First-principles data

| formula | symmetry | case | theory | work function [eV] |
|---|---|---|---|---|
| VCo2NiSi2 | P21/m | (010) surface, 3.5 Å film | DFT-PBE | 4.36 |
| TiNiCuZn | P4mm | (110)-oriented surface, d_slab = 8.6 Å | DFT-PBE | 4.21 |